DFT results

[r2SCAN meta-GGA] CdCaLi2Sb2 in #26: E_form = -0.77 eV/atom
[r2SCAN meta-GGA] NbYC2 in #166 (remark: metallic, and in good metals electrons carry most of the heat): bulk-to-shear modulus ratio = 1.37, longitudinal wave velocity = 8.04 km/s, shear-wave speed c_s = 4.89 km/s, average sound velocity = 5.40 km/s, Debye temperature (Θ_D) = 679 K, lower limit of lattice thermal conductivity = 1.8 W/mK
[r2SCAN + spin-orbit coupling] CsScGe2Br8 in P-3: spin-orbit-induced spin splitting in the valence band = 0.00 meV, valence-band linear Rashba/Dresselhaus spin-splitting coefficient = 0.00 eV Å, spin splitting of the conduction band = 0.00 meV, conduction-band spin-splitting coefficient α = 0.00 eV Å
[r2SCAN+U] Sr3NbV2O9 in P2: hole effective mass at 26° from the normal to the bc plane = 2.1 m_0, m*_h,b = 2.6 m_0, hole mass m_h at 9 degrees from [10−1] = 6.6 m_0
[r2SCAN+rVV10] HgInPSe in R3m: electron band mass = 0.04 m_0
[r2SCAN meta-GGA] Al4CuPd3Sr2 in #115: width of the photon-energy range with hyperbolic dispersion = 0.00 eV, interband ε_2 averaged over 800–2500 nm = 42
[r2SCAN meta-GGA] Ga3ZnPd4La2 in #115: imaginary part of the interband dielectric function at 0.5 eV = 92, imaginary part of the interband dielectric function at 0.75 eV = 52, imaginary part of the interband dielectric function at 1 eV = 33, imaginary part of the interband dielectric function at 1.25 eV = 24, imaginary part of the interband dielectric function at 1.5 eV = 16, imaginary part of the interband dielectric function at 2 eV = 13
[r2SCAN meta-GGA] GaMgSc3 in #63: shortest Sc–Ga distance = 2.95 Å, shortest Sc–Mg distance = 2.98 Å